LDA gives NbMoN₂ [P3̄m1] (under 10 GPa pressure) a N(E) within ~0.2 eV of EF of 0.339 states/eV per atom.

PBEsol predicts that Na₂Mg₂SiSe [Pmm2] has a N(E) within ~0.2 eV of EF of 0.230 states/eV per atom.

PBE predicts that InGaNAs [R3m] (under 4 GPa pressure) has a N(E) within ~0.2 eV of EF of 0.099 states/eV per atom.

TPSS predicts that ScNbMo₂Fe₂ [Imm2] (uniaxially strained by -1% along [010]) has a N(E) within ~0.2 eV of EF of 1.066 states/eV per atom.

PBE gives HfV [Pm3̄m] (remark: not the ground state) a N(E) within ~0.2 eV of EF of 1.367 states/eV per atom, a mean Fermi velocity ⟨vF⟩ of 3.019 10⁵ m/s, a degree of spin polarisation around EF of -28.54 % and a highest spin magnetic moment among all atomic sites of 1.678 μB.

PBEsol predicts that KInCu₂O₄ [Amm2] has a N(E) within ~0.2 eV of EF of 0.363 states/eV per atom.

PBE predicts that Hf₃Ir [P6₃/mmc] (under 5 GPa pressure) has a N(E) within ~0.2 eV of EF of 1.090 states/eV per atom.

LDA gives MoVS₃Se [P3m1] (ε_biax = -1.2% in the (0001) plane) a N(E) within ~0.2 eV of EF of 0.525 states/eV per atom and a highest spin magnetic moment among all atomic sites of 0.000 μB.

LDA predicts that Zr2TlC [P63/mmc] has a N(E) within ~0.2 eV of EF of 0.291 states/eV per atom.

PBEsol gives Ti₆IrAu [Pm3̄] (uniaxially strained by +1.5% along [001]) a N(E) within ~0.2 eV of EF of 1.230 states/eV per atom, an energy relative to the unstrained structure of 1.611 meV/atom and a uniaxial normal stress (compression negative) of 2.684 GPa.

PBE gives PtNi₃GeSi₃ [Pm] (ε_biax = -1% in the (010) plane) a N(E) within ~0.2 eV of EF of 0.299 states/eV per atom, an energy relative to the unstrained structure of 1.711 meV/atom and an average in-plane stress (σxx + σyy)/2 (tensile > 0) of -1.760 GPa.

PBEsol predicts that WPtPd [Imm2] (-3.6% biaxial strain in (001), no Poisson relaxation) has a N(E) within ~0.2 eV of EF of 0.522 states/eV per atom, a mean Fermi velocity ⟨vF⟩ of 5.440 10⁵ m/s, an energy relative to the unstrained structure of 95.23 meV/atom and an average in-plane stress (σxx + σyy)/2 (tensile > 0) of -31.59 GPa.

r2SCAN predicts that MoRu₉ [P6̄m2] (ε_biax = -1% in the (0001) plane) has a N(E) within ~0.2 eV of EF of 0.815 states/eV per atom and an average in-plane stress (σxx + σyy)/2 (tensile > 0) of -7.137 GPa.

rSCAN predicts that Co₃Pt₂Pd₃ [P4mm] has a N(E) within ~0.2 eV of EF of 0.738 states/eV per atom, a degree of spin polarisation around EF of -52.95 % and a highest spin magnetic moment among all atomic sites of 2.121 μB.

LAK gives Sc₄In₂SbAs [P4/mmm] a N(E) within ~0.2 eV of EF of 0.761 states/eV per atom.

In experiments on Fe (Im-3m), the shear modulus is 81.4 GPa (α), the Young's modulus is 210 GPa (α, 293 K) and the C11 is 241 GPa (α, 298 K). LDA predicts that bcc elemental iron [Im3̄m] has a N(E) within ~0.2 eV of EF of 1.030 states/eV per atom, a mean Fermi velocity ⟨vF⟩ of 4.193 10⁵ m/s, a degree of spin polarisation around EF of 33.09 %, an arithmetic mean of the Voigt and Reuss shear moduli of 116.7 GPa, an E_VRH of 303.7 GPa and an elastic modulus C11 of 361.6 GPa.

PBEsol gives TiPdNi2Si4 [Pm] (+1.8% shear strain between [001] and [010]) a N(E) within ~0.2 eV of EF of 0.574 states/eV per atom, an energy relative to the unstrained structure of 0.678 meV/atom and a τ_shear of 0.879 GPa.

LDA gives TaSiAs [P4/nmm] a N(E) within ~0.2 eV of EF of 0.247 states/eV per atom.

r2SCAN predicts that Ni₂GeSi [P2₁/m] has a N(E) within ~0.2 eV of EF of 0.272 states/eV per atom.

RPBE gives AlB2-type TaB2 [P6/mmm] a N(E) within ~0.2 eV of EF of 0.329 states/eV per atom and a mean Fermi velocity ⟨vF⟩ of 8.758 10⁵ m/s.

PBEsol predicts that TaNb₃C₄ [C2/m] (under 1.5 GPa pressure) has a N(E) within ~0.2 eV of EF of 0.353 states/eV per atom.

r²SCAN+rVV10 predicts that BiInO2Se [I4mm] has a N(E) within ~0.2 eV of EF of 0.123 states/eV per atom.

LDA gives CuGaO2 [R3m] a N(E) within ~0.2 eV of EF of 0.341 states/eV per atom and a mean Fermi velocity ⟨vF⟩ of 1.843 10⁵ m/s.

WC gives HfNbWC₃ [P3m1] a N(E) within ~0.2 eV of EF of 0.352 states/eV per atom.